First-principles data

r²SCAN+rVV10 gives orthorhombic C15H6CuN7S (Pmn21) a mean Bader charge (Cu) of 0.78 e, a mean Bader charge (C) of 0.48 e, a mean Bader charge (N) of -1.28 e, a mean Bader charge (H) of 0.13 e and a mean Bader charge (S) of 0.13 e.

r²SCAN+rVV10 gives C17H18O4 (Cc) a mean Bader charge (C) of 0.19 e, a mean Bader charge (H) of 0.08 e and a mean Bader charge (O) of -1.17 e.

r²SCAN gives monoclinic AgAu8Ga2 (C2/m) a mean Bader charge (Ag) of 0.28 e, a mean Bader charge (Au) of -0.23 e and a mean Bader charge (Ga) of 0.76 e.

r²SCAN predicts that tetragonal MnSi2Zr2 (P4/mbm) has a mean Bader charge (Zr) of 1.38 e, a mean Bader charge (Mn) of 0.08 e and a mean Bader charge (Si) of -1.42 e.

r²SCAN predicts that monoclinic Ca2Pt2Zn (C2/c) has a mean Bader charge (Ca) of 1.38 e, a mean Bader charge (Pt) of -1.41 e and a mean Bader charge (Zn) of 0.05 e.

r²SCAN predicts that orthorhombic As2NiZr3 (Pnma) has a mean Bader charge (Zr) of 1.31 e, a mean Bader charge (Ni) of -0.82 e and a mean Bader charge (As) of -1.56 e.

r²SCAN gives orthorhombic CoIn4PdSr2 (Amm2) a mean Bader charge (Sr) of 1.35 e, a mean Bader charge (Co) of -0.52 e, a mean Bader charge (Pd) of -1.06 e and a mean Bader charge (In) of -0.28 e.

r²SCAN predicts that tetragonal IrPtSc2 (P4/mmm) has a mean Bader charge (Sc) of 1.66 e, a mean Bader charge (Ir) of -1.71 e and a mean Bader charge (Pt) of -1.61 e.